Computed values

Al$_{2}$O$_{3}$ glass, reaction Al-O + CH3OH → Al-OCH3 + H-O of one molecule with one Al-O bond, at one 1.81 Å bond picked as typical, with the attacked Al bonded to 4 O, and the leaving O to 4 Al at angles of 105°, 106° and 109° to the bond, in the product | r2SCAN+rVV10 (remark: a learned potential made the glass; other bonds change too) | d(Al–O) between the attacked and leaving atoms 3.04 Å | Al–O_mol distance at the attacked Al 1.81 Å | distance between the O of the molecule and the transferred H 3.05 Å | r(leaving O···transferred H) 0.98 Å